Calculated properties

r²SCAN gives orthorhombic Hg6SSe2Te3 (Pmm2, No. 25) an E_form of -0.2 eV/atom.
r²SCAN gives monoclinic Na6H2ClF3 (Cm, No. 8) an E_form of -1.9 eV/atom.
r²SCAN predicts that Pt2Se3 (R-3m) (remark: doubtful: it includes the strain energy of another functional's geometry) has an E_form of -0.2 eV/atom.
LDA predicts that rhombohedral YLuO3 (R-3c, No. 167) (remark: doubtful: it includes the strain energy of another functional's geometry) has an E_form of -3.7 eV/atom.
LDA gives monoclinic Ni3Te4 (C2/m, No. 12) (remark: doubtful: it includes the strain energy of another functional's geometry) an E_form of -0.2 eV/atom.
r²SCAN predicts that tetragonal Mn6IrCo (P4/mmm, No. 123) has an E_form of 0.4 eV/atom.
GGA-PBEsol gives orthorhombic Nb3SnC (Cmcm, No. 63) an E_form of -0.5 eV/atom.
SCAN predicts that hexagonal Mn2Co3Si (P6_3/mmc, No. 194) (remark: doubtful: it includes the strain energy of another functional's geometry) has an E_form of -0.3 eV/atom.
PET-OMAD-S (machine-learned potential) gives rhombohedral PbGe4 (R-3m, No. 166) an E_form of 0.1 eV/atom.
LDA gives A15 Cr3Pt an E_form of 0.0 eV/atom.
MACE-MPA-0 (machine-learned potential) predicts that orthorhombic Au4CoGa (Cmmm, No. 65) has an E_form of 0.0 eV/atom.
rev-vdW-DF2 predicts that In2P2SnO8 (P-3) has an E_form of -1.9 eV/atom.